Calculated properties

According to a mean-field microkinetic model on RPBE//rev-vdW-DF2 (worse than guessing on published processes), thermal ALD of Ni on Ni(111) from Ni(EtCp)2, then O2, then CH3OH (doses: 10 Pa for 2 s then 100 Pa for 10 s then 100 Pa for 10 s, with 5 s purges) (remark: this model missed its lab check; the model has no sink for the precursor's carbon, so any that stays limits growth; saturation is unsure, as dense layers rebuild the surface; no growth of Ni; that may be false, as this functional puts deposition too far uphill) has a net GPC (Ni, 300 °C) of 0.00 atoms/nm² and a net GPC (Ni, 400 °C) of 0.00 atoms/nm².